Calculated properties

formula  space group  case  functional  result
BaZn2Ge2  P4/nmm  -  DFT-r2SCAN  mean Bader basin volume (Ba) 25.4 Å³; mean Bader basin volume (Zn) 16.8 Å³; mean Bader basin volume (Ge) 24.4 Å³
Na2CdOsO6  P21/c  189Os Mössbauer spectrum  DFT-r2SCAN  isomer shift against a source of ¹⁸⁹Ir (Os) -2.73 mm/s
Sr5FeMo4O15 (strontium iron molybdenum oxide)  P1, no. 1  -  DFT-HSE06  theoretical band gap 1.1 eV
Nb3Ni4As4 (niobium nickel arsenide)  Pm, no. 6  -  DFT-r2SCAN  mean Bader charge (Nb) 1.18 e; mean Bader charge (Ni) -0.14 e; mean Bader charge (As) -0.74 e
Pd8Pt2Te (palladium platinum telluride)  C2/m, no. 12  -  DFT-r2SCAN  permittivity at 633 nm (ε1) -15; permittivity at 633 nm (ε2) 23
Cs2OHBr  P21/m, no. 11  -  r²SCAN+rVV10  mean Bader charge (Cs) 0.83 e; mean Bader charge (O) -1.33 e; mean Bader charge (H) 0.49 e; mean Bader charge (Br) -0.83 e
YThPd6  P4/mmm  -  DFT-r2SCAN  interband ε2 (3 eV) 25; interband ε2 (5 eV) 11
Rb3CaF6  P-1  -  DFT-HSE06  theoretical least direct gap 2.57 eV